Calculated properties

amorphous HfO2 with 6.7 OH per nm², reaction O-H* + MoCl5 → O-MoCl4* + HCl at a full inhibitor layer of butylphosphonic acid (bound by BuPO3H2 + OH* → PC4H10O3* + H2O; 3.3 per nm²), less one molecule per cell,, 1.19 nm² cell by optB88-vdW//r2SCAN+rVV10 (remark: not checked against measurements; from a constrained structure, not a true saddle; one patch of a glass that a learned potential made) → E$_{TS}$ − E(separated reactants) -0.92 eV, E$_a$ from the adsorbed state 0.57 eV, shift of the transition-state energy by the inhibitor, inhibited less uninhibited surface, each at its best site 0.97 eV
bare (0001) face of ruthenium, reaction Ru(cymene)(chd) → C16H21Ru* + H* (by C-H scission; Ru(cymene)(chd) = (1,3-cyclohexadiene)(p-cymene)ruthenium) at a full inhibitor layer of (dimethylamino)trimethylsilane (bound by SiMe3(NMe2) → SiC5H14N* + ½ H2; 1.9 per nm²), simulation cell cross-section 1.57 nm² by r2SCAN+rVV10 (remark: not checked against measurements; the inhibitors move aside, over an unknown barrier) → E$_{TS}$ − E(separated reactants) 0.76 eV, E$_a$ from the adsorbed state 1.34 eV, shift of the transition-state energy by the inhibitor, inhibited less uninhibited surface, each at its best site 3.13 eV, final-state energy with products adsorbed, relative to reactants at infinite separation 0.50 eV
bare (110) face of tungsten, reaction [C6H13S]* + Mo(CO)6 → [C6H13S]Mo(CO)5* + CO at a full inhibitor layer of hexanethiol (bound by HexSH → C6H13S* + ½ H2; 6.1 per nm²), simulation cell cross-section 1.48 nm² by r2SCAN+rVV10 (remark: not checked against measurements; a higher saddle may lie on the way; from a constrained structure, not a true saddle; the top may be a constrained point on the way into the layer) → E$_{TS}$ − E(separated reactants) 1.84 eV
bare (111) face of copper, reaction [CH3O3S]* + Ru(tmm)(CO)3 → [CH3O3S]Ru(tmm)(CO)2* + CO (Ru(tmm)(CO)3 = tricarbonyl(trimethylenemethane)ruthenium) at a full inhibitor layer of methanesulfonic acid (bound by MeSO3H → CH3SO3* + ½ H2; 5.4 per nm²), less one molecule per cell,, simulation cell cross-section 1.48 nm² by r2SCAN+rVV10 (remark: not checked against measurements; the reference layer relaxed to a lower form) → E$_{TS}$ − E(separated reactants) 1.21 eV, E$_a$ from the adsorbed state 1.84 eV, final-state energy with products adsorbed, relative to reactants at infinite separation 0.71 eV, energy of the separated products relative to the separated reactants 0.97 eV
hydrogenated amorphous SiCN with 39 atomic percent hydrogen (simulated as Si$_{36}$N$_{22}$C$_{28}$H$_{54}$), reaction Si-H + HBr → Si-Br + H2 of one molecule with one Si-H bond, arithmetic mean across 3 typical bonds by rev-vdW-DF2 on r2SCAN+rVV10 geometries (remark: barely checked against measurements; the glass is a bond-switching model; probably about 0.2 eV too low, to judge by coupled cluster on molecules) → E$_{TS}$ (vs. free gas + empty glass) 0.78 eV, reaction barrier measured from the molecule's most stable state beside the bond 1.26 eV
a-SiO$_2$ (4.1 OH/nm²), reaction [C6H4N3]* + Ru(tmm)(CO)3 → [C6H4N3]Ru(tmm)(CO)2* + CO (Ru(tmm)(CO)3 = tricarbonyl(trimethylenemethane)ruthenium) at a full inhibitor layer of benzotriazole (bound by benzotriazole + OH* → C6H4N3* + H2O; 2.1 per nm²), less one molecule per cell,, simulation cell cross-section 1.45 nm² by r2SCAN+rVV10 (remark: not checked against measurements; a lower path may exist; an unconfirmed saddle; one patch of a glass that a learned potential made; the reference layer relaxed to a lower form; the slab has a lower form) → E$_{TS}$ − E(separated reactants) 1.41 eV, E$_a$ from the adsorbed state 2.15 eV
a-Al$_2$O$_3$ (7.2 OH/nm²), reaction O-H* + MoO2Cl2 → O-MoO2Cl* + HCl at a full inhibitor layer of phenol (bound by phenol + OH* → C6H5O* + H2O; 3.6 per nm²), less one molecule per cell,, simulation cell cross-section 1.11 nm² by HSE06-D3(BJ)//r2SCAN+rVV10 (remark: not checked against measurements; one patch of a glass that a learned potential made; the slab has a lower form) → E$_{TS}$ − E(separated reactants) -0.06 eV, E$_a$ from the adsorbed state 1.09 eV, final-state energy with products adsorbed, relative to reactants at infinite separation -0.48 eV, energy of the separated products relative to the separated reactants -0.13 eV
disordered RuO2 layer on Ru(0001), with 3.8 OH per nm² (a model of ruthenium's native oxide), reaction O-H* + Ru(tmm)(CO)3 → O-Ru(CO)3(tmm·H)* (Ru(tmm)(CO)3 = tricarbonyl(trimethylenemethane)ruthenium) at a full inhibitor layer of (dimethylamino)trimethylsilane (bound by SiMe3(NMe2) + H* → SiC3H9* + C2H7N; 2.5 per nm²), 1.57 nm² cell by rev-vdW-DF2//r2SCAN+rVV10 (remark: not checked against measurements; a surface atom is drawn up, over an unknown barrier; from a constrained structure, not a true saddle; its electronic state is in doubt; one patch of a glass that a learned potential made; the true top may be higher) → E$_{TS}$ − E(separated reactants) 1.90 eV, E$_a$ from the adsorbed state 2.34 eV, shift of the transition-state energy by the inhibitor, inhibited less uninhibited surface, each at its best site 1.80 eV
amorphous Si3N4 with 4.3 NH2 and 4.3 NH per nm², reaction Mo(PhEt)2 → Mo(PhEt)* + PhEt (Mo(PhEt)2 = bis(ethylbenzene)molybdenum) at a full inhibitor layer of acetylacetone (enol) (bound by Hacac + NH2* → C5H7O2* + NH3; 3.4 per nm²), 1.16 nm² cell by r2SCAN+rVV10 (remark: not checked against measurements; from a constrained structure, not a true saddle; its edge-sharing tetrahedra may be unusually reactive; one patch of a glass that a learned potential made; the slab has a lower form) → E$_{TS}$ − E(separated reactants) 7.19 eV, E$_a$ from the adsorbed state 8.04 eV, shift of the transition-state energy by the inhibitor, inhibited less uninhibited surface, each at its best site 6.39 eV
bare TiN(100), reaction [C2H3O2]* + MoCp2H2 → H* + [C2H3O2]MoH(C5H5)2* (MoCp2H2 = bis(cyclopentadienyl)dihydridomolybdenum) at a full inhibitor layer of acetic acid (bound by AcOH → C2H3O2* + ½ H2; 5.6 per nm²), less one molecule per cell,, 1.78 nm² cell by optB88-vdW//r2SCAN+rVV10 (remark: not checked against measurements; from a constrained structure, not a true saddle; the constraint may raise the top) → E$_{TS}$ − E(separated reactants) 2.23 eV, E$_a$ from the adsorbed state 3.54 eV
bare (110) face of molybdenum, reaction MoO2Br2 → MoO2Br* + Br* at a full inhibitor layer of (dimethylamino)trimethylsilane (bound by SiMe3(NMe2) → SiC5H14N* + ½ H2; 2.0 per nm²), simulation cell cross-section 1.54 nm² by r2SCAN+rVV10 (remark: not checked against measurements; other bonds change too; the inhibitors move aside, over an unknown barrier) → E$_{TS}$ − E(separated reactants) -4.37 eV, E$_a$ from the adsorbed state 0.59 eV, final-state energy with products adsorbed, relative to reactants at infinite separation -5.08 eV
a-Ta$_2$O$_5$ (4.7 OH/nm²), reaction [C6H5N]H* + MoO2Cl2 → [C6H5N]MoOCl2(OH)* at a full inhibitor layer of aniline (bound by aniline + OH* → C6H6N* + H2O; 3.9 per nm²), simulation cell cross-section 1.27 nm² by optB88-vdW//r2SCAN+rVV10 (remark: not checked against measurements; one patch of a glass that a learned potential made; the slab has a lower form) → E$_{TS}$ − E(separated reactants) 0.89 eV, E$_a$ from the adsorbed state 1.49 eV, final-state energy with products adsorbed, relative to reactants at infinite separation 0.27 eV
hydrogenated amorphous SiC with 42 atomic percent hydrogen (simulated as Si$_{40}$C$_{44}$H$_{60}$), reaction Si-Si + HCl → Si-Cl + H-Si of one molecule with one Si-Si bond, arithmetic mean across 3 typical bonds by rev-vdW-DF2 on r2SCAN+rVV10 geometries (remark: barely checked against measurements; the glass is a bond-switching model; probably about 0.2 eV too low, to judge by coupled cluster on molecules; many such bonds gave no path) → E$_{TS}$ (vs. free gas + empty glass) 1.61 eV, reaction barrier measured from the molecule's most stable state beside the bond 1.43 eV